First-principles data

Calculations on an interstitial yttrium impurity in amorphous hydrogenated silicon-rich nitride (SiN:H, 13% H) (net charge +1, mean of per-cell minimum-energy sites) with r²SCAN (remark: this method missed its lab check; the glass is a bond-switching model) yield a separation of the yttrium atom from its closest neighbor of 2.10 Å.